Computed values

A defect pair of Ca incorporated on the Al sublattice and a vacant O site in α-Al$_2$O$_3$ (charge +2, spin 1/2, about C1 symmetry, nucleus: Al with 6 O at 1.84 to 2.02 Å, 2.02 Å from the atom with the most spin) was studied in PBEsol on HSE06 geometries, where its ²⁷Al quadrupolar coupling constant equals 2.51 MHz and its Voronoi spin population of the atom equals -0.004 electrons. Within r2SCAN on HSE06 geometries, Ru incorporated on the Al sublattice in aluminum nitride (AlN) (charge +2, spin 1/2, about Cs symmetry, nucleus: Al with 4 N at 1.86 to 1.96 Å, 3.05 Å from the atom with the most spin, mean of 2 alike) is found to have a ²⁷Al quadrupolar coupling constant of 8.94 MHz and a Voronoi spin population of the atom of 0.003 electrons.